DFT results

When Sc(N(CH3)2)3 adsorbed on Sc/Si-terminated ScSi(010) (axes c < a < b) is calculated with rev-vdW-DF2 (remark: the program warned about an electronic state), the shortest adsorbate-to-substrate Sc–Si bond distance is 2.63 angstrom, the d<sub>min</sub>(Sc_ads-Sc_surf) is 3.05 angstrom, the shortest adsorbate-to-substrate N–Sc bond distance is 2.28 angstrom, the d<sub>max</sub>(Sc-N) within the adsorbate is 2.21 angstrom, the d<sub>max</sub>(C-N) within the adsorbate is 1.47 angstrom and the d(Sc–C) in the adsorbate is 2.70 angstrom.